When SrGe4O9 (space group C2) is calculated with Boltzmann equation in r²SCAN, the coherence fraction κ_C/(κ_P + κ_C) at room temperature from r2SCAN BTE calculations is 6.81 %, the lattice thermal conductivity anisotropy ratio κ_max/κ_min at room temperature (BTE, r2SCAN) is 2.09, the κ_lat along the lowest-conductivity axis (T = 300 K, BTE, r²SCAN) is 3.72 W m-1 K-1, the average relative linewidth ⟨Γ/ω⟩ at room temperature from the r2SCAN phonon Boltzmann equation is 1.57 % and the average κ_L (r2SCAN, 300 K) is 5.31 W m-1 K-1.

When kesterite SnZnAg2Te4 is calculated with Boltzmann equation in r²SCAN+rVV10, the coherence fraction κ_C/(κ_P + κ_C) at room temperature from r2SCAN BTE calculations is 5.88 %, the lattice thermal conductivity anisotropy ratio κ_max/κ_min at room temperature (BTE, r2SCAN) is 1.04, the κ_lat along the lowest-conductivity axis (T = 300 K, BTE, r²SCAN) is 1.41 W m-1 K-1, the average relative linewidth ⟨Γ/ω⟩ at room temperature from the r2SCAN phonon Boltzmann equation is 4.30 % and the average lattice thermal conductivity at room temperature (r2SCAN+rVV10) is 1.46 W m-1 K-1.

We ran Boltzmann equation in r²SCAN on half-Heusler SnPdTi (space group F-43m) and found that its coherence fraction κ_C/(κ_P + κ_C) at room temperature from r2SCAN BTE calculations is 0.49 %, its lattice thermal conductivity anisotropy ratio κ_max/κ_min at room temperature (BTE, r2SCAN) is 1.00, its κ_lat along the lowest-conductivity axis (T = 300 K, BTE, r²SCAN) is 14.55 W m-1 K-1, its mode-averaged phonon linewidth normalized by frequency at room temperature with the r2SCAN meta-GGA is 0.6 % and its mean κ_lat at room temperature obtained by solving the phonon Boltzmann equation with r2SCAN force constants is 14.55 W m-1 K-1.

We ran Boltzmann equation in r²SCAN on cristobalite-type boron arsenate and found that its coherence fraction κ_C/(κ_P + κ_C) at room temperature from r2SCAN BTE calculations is 0.26 %, its lattice thermal conductivity anisotropy ratio κ_max/κ_min at room temperature (BTE, r2SCAN) is 1.19, its κ_lat along the lowest-conductivity axis (T = 300 K, BTE, r²SCAN) is 35.66 W m-1 K-1, its average relative linewidth ⟨Γ/ω⟩ at room temperature from the r2SCAN phonon Boltzmann equation is 0.70 % and its mean κ_lat at room temperature obtained by solving the phonon Boltzmann equation with r2SCAN force constants is 40.28 W m-1 K-1.